Computed values

| formula | space group | method | G [GPa] | modulus of elasticity [GPa] | experiment |
|---|---|---|---|---|---|
| A15 Nb3Pt | Pm-3n | DFT (r2SCAN) | 87 | 231 | - |
| Ti2VO4 | C2221 | r2SCAN+U | 52 | 141 | - |
| beta-Mo2N | - | DFT-PBEsol | 106 | 287 | Mo2N (fcc, Fm-3m): Young's modulus 401 GPa (film, nanoindentation) |
| Cu2InAlSeS3 | P1 | DFT (r2SCAN) | 30 | 80.4 | - |
| Zr7Ni3 | P63mc | DFT (r2SCAN) | 31 | 84 | - |
| NaGa(SO4)2 | C2/m | r2SCAN+rVV10 | 40 | 96 | - |
| Ba3SrN2F2 | R3m | DFT (r2SCAN) | 26 | 67 | - |
| C15 YIr2 | - | DFT (r2SCAN) | 91 | 240 | - |
| CoB | Pnma | DFT (r2SCAN) | 165 | 424 | - |
| CaSnTe2 | R-3m | r2SCAN+rVV10 | 26 | 65 | - |
| Li3FeO3 | Pnma | r2SCAN+U | 46 | 116 | - |
| Fe3Co4Al | P4/mmm | DFT (r2SCAN) | 122 | 305 | - |
| O3-NaFeO2 | - | r2SCAN+U | 81 | 200 | - |
| YMgCu4 | F-43m | DFT (r2SCAN) | 49 | 127 | - |
| C2F6 | C2/m | r2SCAN+D4 | 4 | 10 | - |
| GeV3O9 | P4/ncc | r2SCAN+U | 27 | 56 | - |
| VW3 | Fm-3m | DFT (r2SCAN) | 125 | 329 | - |
| CuZnTe2 | I-42d | r2SCAN+rVV10 | 11 | 32 | - |
| SrAg10Al2 | P4/nmm | DFT (r2SCAN) | 27 | 75 | - |
| Cu3Ni(OH)6Cl2 | R-3m | r2SCAN+U+rVV10 | 26 | 71 | - |
| scheelite-type BaMoO4 | I41/a | DFT (r2SCAN) | 26 | 68 | - |
| Th2CN | R-3m | DFT (r2SCAN) | 89 | 226 | - |
| ilmenite-type NiMnO3 | - | r2SCAN+U | 109 | 277 | - |
| MnGaAl3 | Imma | DFT (r2SCAN) | 51 | 127 | - |
| ScGaO3 | P63cm | DFT (r2SCAN) | 92 | 239 | - |
| LiSrSb | Pnma | DFT (r2SCAN) | 28 | 66 | - |
| Ta4N5 | I4/m | DFT (r2SCAN) | 182 | 458 | - |
| NaAl(SO4)2 | C2/m | r2SCAN+rVV10 | 43 | 104 | - |
| rocksalt LaSb | - | DFT (r2SCAN) | 33 | 82 | - |
| Ca2CrO4 | Pna21 | r2SCAN+U | 48 | 124 | - |
| Sr2LuRuO6 | P21/c | DFT (r2SCAN) | 79 | 202 | - |
| RbCu2I3 | Cmcm | r2SCAN+rVV10 | 8 | 22 | - |